Calculated properties

* thermally activated (plasma-free) ALD of Ti5Si3 on Ti5Si3(0001) exposing both Si and Ti, half-cycles in the order Ti(CH3)Cl3, Si2H6, doses: 10 Pa for 2 s then 100 Pa for 10 s, with 5 s purges: a mean-field microkinetic model on RPBE//rev-vdW-DF2 (worse than guessing on published processes) (remark: this model missed its lab check; growth from the precursor alone may be false; the model has no sink for the precursor's carbon, so any that stays limits growth; saturation is unsure, as dense layers rebuild the surface; self-limited growth, off the film's composition; the cycles swing, perhaps falsely, and their mean is taken) net Si gain per ALD cycle at a substrate temperature of 200 °C 0.86 atoms/nm², net Ti gain per ALD cycle at a substrate temperature of 200 °C 0.44 atoms/nm²
* thermal ALD of TaSi2 on Si-terminated TaSi2(10-12) from Ta(CH3O)5, then SiH3CH3, doses: 10 Pa for 2 s then 100 Pa for 10 s, with 5 s purges: a mean-field microkinetic model on optB88-vdW//rev-vdW-DF2 (worse than guessing on published processes) (remark: this model missed its lab check; growth from the precursor alone may be false; the model has no sink for the precursor's carbon, so any that stays limits growth; saturation is unsure, as dense layers rebuild the surface; no growth of TaSi2, with solid SiC favoured; that may be false, as this functional puts deposition too far uphill) net Si gain per ALD cycle at a substrate temperature of 300 °C 0.0078 atoms/nm², net Ta gain per ALD cycle at a substrate temperature of 300 °C 0.00 atoms/nm²